Computed values

Ga on Sb's site in zinc-blende GaSb (F-43m) (in its lowest form at each charge) was studied in hybrid DFT (HSE06) (remark: the spin is unsure; a charge isn't stable at this strain; not checked against measurements), where its ε(0/-1) − E_VBM at +2% (001) biaxial strain, lowest-energy orientation equals -0.072 eV.